DFT results

1. Ni3Pd2Ag (P-1), (001) surface: RPBE RPBE E_ads(O2, molecular) -0.44 eV
2. Pt3Th(0001) surface (P63/mmc, No. 194): RPBE RPBE E_ads(O2, molecular) -1.34 eV